Computed values

| compound | space group | case | functional | ¹⁷O HFC principal value A_ii (lowest in magnitude) [MHz] | ¹⁷O principal hyperfine coupling constant (middle by magnitude) [MHz] | principal component of A(¹⁷O) with the largest absolute value [MHz] | core-polarization contribution to the ¹⁷O isotropic hyperfine coupling constant [MHz] |
|---|---|---|---|---|---|---|---|
| α-quartz SiO2 | P3221 | vanadium (V, which isn't a vacancy) on Si's site, charge -1, spin 1, about C2 symmetry, nucleus: O with 2 Si at 1.60 to 1.63 Å, 4.1 Å from the atom with the most spin, mean of 2 alike | HSE06 | -0.34 | -0.38 | -0.94 | 0.02 |